Q: What does transition-state theory on rev-vdW-DF2//r²SCAN+rVV10 give for the reaction O-H* + WF6 → O-WF5* + HF on a-Al₂O₃ slab with 7.2 surface OH per nm² (lateral cell area 1.11 nm², under 10 Pa of gas) (remark: not checked against measurements; one patch of a glass that a learned potential made; other bonds change too; the slab has a lower form)?
A: The Arrhenius activation energy of desorption of the gaseous product (250 °C) is 0.62 eV and the log10 of the rate constant of desorption of the gaseous product in s⁻¹ (250 °C) is 9.9.

Q: What does transition-state theory on optB88-vdW//r²SCAN+rVV10 give for the reaction [C4H11O3P]* + Ru(tmm)(CO)3 → [C4H11O3P]Ru(tmm)(CO)2* + CO (Ru(tmm)(CO)3 = tricarbonyl(trimethylenemethane)ruthenium) at a full inhibitor layer of butylphosphonic acid (bound by BuPO3H2 + OH* → PC4H10O3* + H2O; 4.5 per nm²), less one molecule per cell, on hydroxylated m-ZrO₂(1̄11) surface (4.5 bridging OH/nm²) (lateral cell area 1.33 nm², under 10 Pa of gas) (remark: not checked against measurements; the reference layer relaxed to a lower form; with estimated vibrations)?
A: The Arrhenius activation energy of desorption of the gaseous product (250 °C) is 0.30 eV and the log10 of the rate constant of desorption of the gaseous product in s⁻¹ (250 °C) is 9.2.

Q: What does transition-state theory on HSE06-D3(BJ)//r²SCAN+rVV10 give for the reaction Ru(tmm)(CO)3 → Ru(tmm)(CO)2* + CO (Ru(tmm)(CO)3 = tricarbonyl(trimethylenemethane)ruthenium) at a full inhibitor layer of butanal (bound by butanal → C4H8O*; 0.9 per nm²) on a-Si₃N₄ surface bearing 4.3 NH₂ groups and 4.3 NH groups per nm² (lateral cell area 1.16 nm², under 10 Pa of gas) (remark: not checked against measurements; its edge-sharing tetrahedra may be unusually reactive; one patch of a glass that a learned potential made; the slab has a lower form; with estimated vibrations)?
A: The Arrhenius activation energy of desorption of the gaseous product (250 °C) is 0.31 eV and the log10 of the rate constant of desorption of the gaseous product in s⁻¹ (250 °C) is 11.3.

Task: estimate the transition-state theory on optB88-vdW//r²SCAN+rVV10 result for the reaction O-H* + Mo(NMe2)4 → O-Mo(NMe2)3* + HNMe2 (Mo(NMe2)4 = tetrakis(dimethylamido)molybdenum) on a-TiO₂ slab with 4.1 surface OH per nm² (lateral cell area 1.46 nm², under 10 Pa of gas) (remark: not checked against measurements; one patch of a glass that a learned potential made).
Answer: Arrhenius activation energy of desorption of the gaseous product (250 °C) 0.83 eV and log10 of the rate constant of desorption of the gaseous product in s⁻¹ (250 °C) 10.5

Q: What does transition-state theory on rev-vdW-DF2//r²SCAN+rVV10 give for the reaction O-H* + MoO2Cl2 → O-MoO2Cl* + HCl on hydroxylated monoclinic HfO2(-111), with 2.3 terminal OH and 2.3 bridging OH per nm² (1.31 nm² cell, gas at 10 Pa) (remark: not checked against measurements; with estimated vibrations)?
A: The Arrhenius activation energy of desorption of the gaseous product (250 °C) is 0.28 eV and the log10 of the rate constant of desorption of the gaseous product in s⁻¹ (250 °C) is 12.3.

Q: What does transition-state theory on r²SCAN+rVV10 give for the reaction Ru(tmm)(CO)3 → Ru(tmm)(CO)2* + CO (Ru(tmm)(CO)3 = tricarbonyl(trimethylenemethane)ruthenium) at a full inhibitor layer of butanoic acid (bound by nPrCOOH + OH* → C4H7O2* + H2O; 3.4 per nm²) on a-SiO₂ slab with 4.1 surface OH per nm² (lateral cell area 1.45 nm², under 10 Pa of gas) (remark: not checked against measurements; one patch of a glass that a learned potential made; the separated products may be too high; the slab has a lower form; with estimated vibrations)?
A: The Arrhenius activation energy of desorption of the gaseous product (250 °C) is 0.27 eV, the log10 of the prefactor of desorption of the gaseous product in s⁻¹ (250 °C) is 15.1 and the log10 of the rate constant of desorption of the gaseous product in s⁻¹ (250 °C) is 12.6.

Q: What does transition-state theory on HSE06-D3(BJ)//r²SCAN+rVV10 give for the reaction Mo(CO)6 → Mo(CO)5* + CO on AlN(0001) slab in which three of every four top aluminum atoms carry NH₂ and the fourth carries NH₃ (lateral cell area 1.00 nm², under 10 Pa of gas) (remark: not checked against measurements; the polar slab has an unscreened field)?
A: The Arrhenius activation energy of desorption of the gaseous product (250 °C) is 0.12 eV and the log10 of the rate constant of desorption of the gaseous product in s⁻¹ (250 °C) is 12.6.

Task: estimate the transition-state theory on ωB97M-V//r²SCAN+rVV10 result for the reaction OH* + aniline → NHPh* + H2O on a-Ta₂O₅ slab with 4.7 surface OH per nm² (lateral cell area 1.27 nm², under 10 Pa of gas) (remark: not checked against measurements; one patch of a glass that a learned potential made; the slab has a lower form).
Answer: Arrhenius activation energy of desorption of the gaseous product (250 °C) 0.44 eV and log10 of the rate constant of desorption of the gaseous product in s⁻¹ (250 °C) 11.9